{"compound": "CsRbH2I4", "space_group": "I422", "method": "hybrid DFT (HSE06)", "computed smallest direct gap [eV]": 4.733}
{"compound": "HgSiF6", "space_group": "R-3", "system": "on the lattice of HgGeF6", "method": "r2SCANh+SOC", "computed smallest direct gap [eV]": 4.959}
{"compound": "GaAl2P2As", "space_group": "P3m1", "system": "at 2 GPa", "method": "hybrid DFT (HSE06)", "computed smallest direct gap [eV]": 2.655}
{"compound": "SrMg2PAs", "space_group": "P3m1", "system": "on the lattice of CaMg2PAs", "method": "DD-r2SCANH", "computed smallest direct gap [eV]": 3.173}
{"compound": "Cd4ZnSe5", "space_group": "I-4m2", "method": "B1WC", "computed smallest direct gap [eV]": 1.456}
{"compound": "2H-ZnS", "system": "-1.2% uniaxial strain along [11-20]", "method": "hybrid DFT (HSE06)", "computed smallest direct gap [eV]": 3.272, "observed": "unstrained ZnS (2H, P63mc): band gap 3.91 eV (2 K, gap at Gamma)"}
{"compound": "In2Al2N3P", "space_group": "C2", "method": "evGW@r2SCAN", "computed smallest direct gap [eV]": 1.446}
{"compound": "Li2GeSSe2", "space_group": "Imm2", "method": "LC-ωPBE", "computed smallest direct gap [eV]": 6.160}
{"compound": "AuInS2", "space_group": "R-3m", "method": "r2SCANh", "computed smallest direct gap [eV]": 2.095}
{"compound": "rhombohedral alite (Ca3SiO5)", "system": "-2.4% biaxial strain in the (10-10) plane", "method": "DD-RSH-CAM", "computed smallest direct gap [eV]": 6.674}
{"compound": "CaTiF6", "space_group": "Fm-3m", "system": "-1% uniaxial strain along [110]", "method": "hybrid DFT (HSE06)", "computed smallest direct gap [eV]": 7.068}
{"compound": "HfSiGe2O8", "space_group": "Cmm2", "method": "hybrid DFT (HSE06)", "computed smallest direct gap [eV]": 4.297}